When ZrNaRb2OF5 (No. 107) is calculated with DFT (r2SCAN), the volume is 16.5 Å³/atom.